Simulation summary

With PET-OMAD-S (machine-learned potential), we obtain for NbWRu6Si4 in I4/mmm a frequency of the lowest Γ-point optical mode (negative values denote imaginary frequencies) of 74.22 1/cm.